DFT results

α-cristobalite SiO2(101) with 4.9 single silanols per nm², band of the Si-O stretch of OH bonded to Si (mixed with the motion of the slab's own bonds; 4 modes per cell) at the reacting site after the step B-O-H* + HfCl4 → B-O-HfCl3* + HCl (earlier: BCl3 binds at O-H and loses Cl as HCl, then H2O replaces the grafted group's Cl with OH, releasing HCl (twice)), 1.6 nm² cell / DFT-PBEsol (remark: the product may have lower forms) / bond length averaged over the stretching bonds 1.631 angstrom
Nb monomer at an A step (square microfacet) on Ir(111) / r2SCAN+rVV10 / energy at the lower step edge relative to the terrace -1.529 eV
amorphous In-Ga-Zn-O (In:Ga:Zn = 1:1:2), O atom (bonded to 1 In and 2 Zn at 1.87 to 2.09 Å), melt-quench model no. 8, without defects / LAK on r2SCAN geometries (remark: such values missed their lab check; a learned potential made the glass) / ¹⁷O QCC (C_Q) 4.60 MHz
a free-standing (100) film of 6 cation layers cut from polar orthorhombic (Pca21) HfO2, polar axis c, 1×2 cell, bare, doped with 1 Ba for Hf and 1 O vacancy per 51 Å² cell, dopants in the outermost cation layer / r2SCAN on r2SCAN+rVV10 geometries (remark: the same calculation in r2SCAN+rVV10 missed its lab check; the doped film is only metastable) / Ba segregation energy relative to the film center, negative if favourable -3.021 eV per Ba
the reaction CH4* → CH3* + H* on Rh(100) / RPBE//rev-vdW-DF2 (remark: the reactant is unbound in this method, so this means little) / energy barrier for the surface reaction from the adsorbed initial state 0.75 eV
S/AlN(101̄0) (single adatom, bare surface) / r2SCAN+rVV10 / closest Al separation at the diffusion saddle point (lowest-barrier hop) 2.25 angstrom / height above the topmost atom of the clean surface at the saddle point of the lowest-barrier hop 1.88 angstrom / QTAIM (Bader) charge at the saddle point of the lowest-barrier hop -0.82 e / size of the adatom's Hirshfeld spin moment at the activated state of the easiest hop 0.46 Bohr magnetons
a-In-Ga-O (cation ratio In:Ga = 1:1), O atom (bonded to 2 In and 1 Ga; to 3 In and 1 Ga without the defect; 2.86 Å from the defect) at interstitial H (charge -1; as a hydroxyl; nearest metals Ga at 2.5 Å, In at 2.5 Å, In at 2.7 Å, In at 2.7 Å and In at 2.8 Å) / DFT-r2SCAN (remark: such values missed their lab check; a learned potential made the glass; it may ionize in a larger cell; metals trap two of the electrons, and in HSE06 such forms are almost never as stable as charge +1; includes a lasting rearrangement of the glass) / ¹⁷O QCC (C_Q) -3.38 MHz / asymmetry parameter η of the electric field gradient tensor 0.74
bare NiSi(010), in the setting Pnma, whose b is the shortest axis, N atom (in C8H24N4Ta; bonded to 2 C and Ta, and to Ni of the surface) of reacted Ta(NMe2)5 (split into C8H24N4Ta (on Ni and Si) and C2H6N (on Ni and Si)), coverage 0.44 per nm² / PBEsol ΔSCF on r2SCAN+rVV10 geometries (remark: not checked against measurements; the thin slab distorts; the surface is metastable, as it has a lower form; other products may be lower) / core-level N 1s binding-energy shift (relative to N bonded to 2 C and Ta in gaseous Ta(NMe2)5, a mean over 5 such atoms, after adding the adsorbate-free surface's work function) 1.07 eV
hexagonal gallium(III) nitride, Mn-Mg pair (Mn_Ga–Mg_Ga), charge 0, spin 3/2, about Cs symmetry, nucleus: Mg with 4 N at 2.02 to 2.12 Å, part of the defect, 3.18 Å from the atom with the most spin / DFT-HSE06 (remark: the isotropic part lacks core polarization) / ²⁵Mg isotropic hyperfine coupling constant -0.80 MHz / b(²⁵Mg) = (A∥ − a)/2 -0.15 MHz
amorphous In-Ga-Zn-O (In:Ga:Zn = 1:4:1), O atom (bonded to 1 In and 2 Ga; 2.89 Å from the defect) at interstitial H (charge -1; as H on metal; nearest metals Ga at 1.6 Å, Zn at 1.8 Å, Ga at 2.8 Å, Ga at 2.9 Å and Ga at 3.0 Å) / LAK on r2SCAN geometries (remark: such values missed their lab check; a learned potential made the glass; usually not the lowest form at this charge) / ¹⁷O QCC (C_Q) 5.33 MHz
sinoite (disilicon dinitride oxide), B-B pair (B_Si–B_Si), charge -1, spin 1/2, about C1 symmetry, nucleus: Si with 1 O at 1.62 Å and 3 N at 1.71 to 1.79 Å, 1.79 Å from the atom with the most spin / DD-PBE0 on HSE06 geometries / Voronoi atomic spin population ρ 0.005 electrons
c-boron nitride, O-C pair (O_N–C_N), charge +1, spin 1/2, about C1 symmetry, nucleus: C with 4 B at 1.53 to 1.72 Å, part of the defect and with the most spin / r2SCAN on HSE06 geometries / Voronoi atomic spin population ρ 0.304 electrons
monoclinic gallia, S-S pair (S_O–S_O), defect charge +2, O site with CN = 3, host d(O–Ga) = 1.84–1.94 Å / DFT-r2SCAN / mean Bader charge on 2 Ga atoms at 2.6 Å from the defect centre 1.81 e / mean Bader charge on 2 Ga atoms at 2.7 Å from the defect centre 1.92 e / mean Bader charge on 4 O atoms at 2.8 Å from the defect centre -1.29 e / mean Bader charge on 2 O atoms at 3.4 Å from the defect centre -1.30 e / mean Bader charge on 2 Ga atoms at 3.5 Å from the defect centre 1.94 e / mean Bader charge on 2 O atoms at 3.7 Å from the defect centre -1.29 e
non-crystalline Hf₂Si₂O₅N₂, reaction Si-O + H2 → Si-H + H-O of one molecule with one Si-O bond, at one 1.59 Å bond picked as typical, with the attacked Si bonded to 2 O and 2 N, and the leaving O to 1 Si and 1 Hf at an angle of 171° to the bond, with the molecule beside it, before it reacts / r2SCAN+rVV10 (remark: a learned potential made the glass) / Bader charge on the attacked Si atom 3.18 e / AIM charge on the departing oxygen atom -1.51 e / Bader charge of the molecule's attacking hydrogen 0.00 e / q_Bader(transferred H) 0.00 e
splitting of Si(CH₂SiH₃)(OH)₂-NHSiH₃ (model cluster for SiCN) at its Si–N bond by the OH⁻ anion together with the N(CH₃)₄⁺ cation in aqueous medium, with 3 extra water molecules treated explicitly, 1 mol L⁻¹ preassembled etchant, via an associative pathway / PBE0-D3(BJ)/SMD//B3LYP-D4 (remark: this method missed its lab check; ωB97M-V's Si-N barriers are far below those from measured etch rates) / ΔG‡(25 °C, largest rise from reactants or any earlier minimum) 71.2 kJ mol⁻¹ / log10 of the reaction rate per bond in 1/s from the Eyring equation at 25 °C with the preassociated etchant complex at 1 M 0.3
a-In-Ga-O (cation ratio In:Ga = 1:5), Ga atom (bonded to 4 O; to 5 O without the defect; 2.47 Å from the defect) at an O vacancy holding one H (charge +1; as H on metal; the missing O was bonded to 4 Ga; nearest metals Ga at 1.9 Å, Ga at 2.1 Å, Ga at 2.5 Å, Ga at 2.7 Å and Ga at 3.0 Å) / LAK on r2SCAN geometries (remark: such values missed their lab check; a learned potential made the glass; the structure isn't a minimum in HSE06; includes a lasting rearrangement of the glass) / ⁷¹Ga quadrupolar coupling constant C_Q 11.6 MHz
amorphous In-Ga-Zn-O (In:Ga:Zn = 3:1:1), In atom (bonded to 5 O; 3.17 Å from the defect) at an O vacancy holding one H (charge -1; as H on metal; the missing O was bonded to 3 In and 1 Ga; nearest metals Ga at 1.6 Å, In at 1.8 Å, In at 2.3 Å, In at 2.7 Å and In at 3.4 Å) / DFT-r2SCAN (remark: such values missed their lab check, which had only other elements; a learned potential made the glass; metals trap two of the electrons, and in HSE06 such forms are almost never as stable as charge +1) / indium-115 quadrupolar coupling C_Q 203 MHz / asymmetry parameter η of the electric field gradient tensor 0.77
O vacancy in amorphous Ga–Zn–O with a cation ratio Ga:Zn of 1:2, average over sites / DFT-HSE06 (remark: a learned potential made the glass; not checked against measurements; the RPA puts such levels lower in energy) / (2+/0) charge transition level below the CBM 0.23 eV / thermodynamic transition level ε(+2/0) measured downwards from the CBM, after any downhill hop in each charge state 0.12 eV
clean β-Si₃N₄ (0001) surface after reconstruction, one impact of a neutral 50 eV Ar atom, incidence angle 55° to the normal, impact parameters 0.82 Å (N, 0.5 Å below the top) and 1.53 Å (Si, 1.9 Å below the top), 0 K / PBEsol on r2SCAN geometries (remark: not checked against measurements; one trajectory, not a mean) / permanent energy change of the relaxed substrate and any sputtered or scattered species at rest, referenced to the unbombarded substrate and free projectile 5.73 eV
Zn atom occupying an Ta site in amorphous Ta₅₀N₃₂O₁₈, average over sites / RPBE on r2SCAN geometries (remark: not checked against measurements; a learned potential made the glass) / E_sub (vs. bulk Zn and bulk Ta) 1.04 eV
atomic Cl adsorbed on 4H-SiC(0001), with one H on each top Si atom, coverage 1.02 per nm², reacted: HCl (with H from the surface, unbound) / ωB97M-V//r2SCAN+rVV10 (remark: not checked against measurements) / reactive adsorption energy (against half a free Cl2 molecule) 0.71 eV
TiN(111) with a full NH adlayer extending the nitrogen sublattice, Al atom (bonded to 3 C, and to N of the surface) of intact adsorbed AlMe3, 1.08 nm⁻² coverage / RPBE ΔSCF on r2SCAN+rVV10 geometries (remark: not checked against measurements; an idealized termination; the hole is probably overscreened in this small cell) / core-level Al 2p3/2 binding-energy shift (relative to Al bonded to 3 C in gaseous AlMe3, after adding the adsorbate-free surface's work function) -4.28 eV
excess Ge atom in non-crystalline Ti₄₇N₃₃O₂₀, geometry-optimized from the largest cavities, site average / PBEsol on r2SCAN geometries (remark: not checked against measurements; a learned potential made the glass) / solution energy relative to bulk Ge 1.19 eV
low-density amorphous structure of InGaZnO₄ at 4.75 grams per cubic centimetre, Zn atom (neighbours O at 1.83, 1.85 and 2.40 Å; nearest metal In at 2.80 Å; 2.42 Å from the defect) at an O vacancy holding one H (charge 0; as H on metal; the missing O was bonded to 2 In and 1 Zn; nearest metals In at 1.6 Å, Zn at 2.4 Å, In at 2.4 Å, Ga at 3.0 Å and In at 3.7 Å) / DFT-r2SCAN (remark: not checked against measurements; a learned potential made the glass; it may ionize in a larger cell; the isotropic part lacks core polarization; this form is never the stable one in HSE06) / isotropic value of the ⁶⁷Zn hyperfine A tensor 125 MHz / smallest-magnitude principal value of the ⁶⁷Zn hyperfine tensor 112 MHz / intermediate-magnitude ⁶⁷Zn A-tensor principal component 121 MHz / largest-magnitude principal value of the ⁶⁷Zn hyperfine tensor 143 MHz
bare p(2×2)-reconstructed Si(100) with tilted dimers, reaction ZrCp(NMe2)3 → Zr(C5H5)(NMe2)2* + NMe2* (dissociative adsorption), periodic cell with a 1.18 nm² cross section / r2SCAN+rVV10 (remark: crowded by its periodic images; so low a frequency is only rough) / imaginary wavenumber of the transition state (lower limit) 52 cm^-1
reaction Si2H6* + F* → SiH3SiH2* + HF* on Si-terminated IrSi(011) (axes b < a < c) precovered with 5.1 F per nm², simulation cell of 1.57 nm² in the surface plane / harmonic transition-state theory on optB88-vdW//rev-vdW-DF2 (remark: the same calculation in rev-vdW-DF2 missed its lab check on clean surfaces' barriers; a bond is so stretched that an adsorbate may be little more than its pieces; the barrier may be too high, as the path starts above the reactants' lowest state; the saddle has no imaginary mode on a rigid slab; DFT didn't follow the whole path) / common logarithm of the rate constant of the back reaction in s⁻¹ per site, at 300 °C and unit coverages -3.0
cristobalite-like germanium diselenide [I4̄2d, no. 122], Mo in an interstitial position (Moᵢ) / r2SCAN+rVV10 (remark: this charge state isn't settled) / net atomic charge of Mo from Bader analysis, defect charge state -2 0.92 e / net atomic charge of Mo from Bader analysis, defect charge state -3 1.05 e
ZnF2(110), reaction Zn(NMe3)* + 2 F* → Zn vacancy + ZnF2(NMe3)(g) at a top Zn atom (originally bonded to 5 F), 1.65 nm² cell / HSE06-D3(BJ)//r2SCAN+rVV10 (remark: not checked against measurements) / E_des(etch product) 4.08 eV
gas-phase ligand-exchange reaction MoO(CH₃)Cl₃ + Al(CH₃)₃ → MoO(CH₃)₂Cl₂ + Al(CH₃)₂Cl / ωB97X-D3(BJ) / ΔrS(298 K, 1 bar) 4.0 J/(mol K) / reaction zero-point energy change ΔE_ZPE 5.5 kJ mol⁻¹
reaction ScCp3* + H* → ScCp2* + CpH* on Sc/Si-terminated ScSi(010) (axes c < a < b) / harmonic transition-state theory on rev-vdW-DF2 (remark: this method missed its lab check on barriers; an adsorbate's ring lies on the surface, and has nearly left its metal; the barrier may be far too high, as the path may not begin at the reactant's lowest pose; only an estimate, as no saddle converged) / lg(kf/s⁻¹) at 200 °C, site-normalised, unit coverages 4.6 / lg(kf/s⁻¹) at 300 °C, site-normalised, unit coverages 6.2 / lg(kf/s⁻¹) at 400 °C, site-normalised, unit coverages 7.3
interstitial H in amorphous In-Sn oxide (In:Sn = 5:1), 155-atom sample no. 6 / HISS + transition-state theory with r2SCAN prefactors (remark: a learned potential made the glass; the activation energy is too high, to judge by measurements on In-Ga-Zn oxides) / base-10 logarithm of the defect diffusivity in cm²/s at 100 °C in the +1 charge state -19.2 / base-10 logarithm of the defect diffusivity in cm²/s at 200 °C in the +1 charge state -15.4 / base-10 logarithm of the defect diffusivity in cm²/s at 300 °C in the +1 charge state -12.9 / base-10 logarithm of the defect diffusivity in cm²/s at 400 °C in the +1 charge state -11.1
BF₃/hexagonal La₂O₃(0001) (clean), molecularly adsorbed at 0.83 per nm² / HSE06-D3//r2SCAN+rVV10 (remark: not checked against measurements) / Ead (negative values indicate attraction to the surface) -2.68 eV